First-principles data

Ag2GaBS4 [I-4, no. 82] was studied in r²SCAN, where its volume equals 18.7 Å³ per atom.